DFT results

Task: estimate the r2SCAN result for Te_i^0 in RuZr6Te2 (space group P31m, trigonal) (27-atom host supercell).
Answer: maximum atomic displacement in the host lattice 2.628 Å

Task: estimate the PBEsol result for GaCs3F6 (space group R-3, rhombohedral).
Answer: E_f -2.81 eV per atom

Q: What does optB88-vdW give for In_Si in reidite (zirconium silicate) (substitution level 1/10)?
A: The net spin magnetisation per cell is 0.999 Bohr magnetons and the largest local magnetic moment (spin contribution) is 0.077 Bohr magnetons.

Task: estimate the PET-OMAD-S (machine-learned potential) result for the (1 0 0) face of In3Ag8 (space group C2/m, monoclinic) (4.5 Å thick film).
Answer: surface energy 1.06 J/m2